Task: estimate the G0W0 with the Bethe-Salpeter equation (from r²SCAN) result for KMgBr3 [Pm-3m, #221] (remark: estimated for the indirect exciton, with the direct one at 5.84 eV).
Answer: computed optical band gap (G0W0-BSE) 5.37 eV

Q: What does G0W0 with the Bethe-Salpeter equation (from r²SCAN) give for NaLiS [Pnma, #62]?
A: The computed optical band gap (G0W0-BSE) is 5.18 eV, the lowest direct exciton energy (G0W0+BSE) is 5.18 eV and the computed excitonic binding energy entering the optical bandgap is 0.36 eV.